1. monoclinic hafnium oxide, palladium incorporated on the hafnium sublattice, net spin moment: 0 μB for charge 0, 1 μB for charge -1: r²SCAN (remark: the host also self-traps holes; such barriers missed their lab check, and real ones can be far lower) classical hole capture barrier at charge -1 from the configuration coordinate diagram 0.17 eV, activation barrier for capture of a hole at charge -1, Marcus model 0.12 eV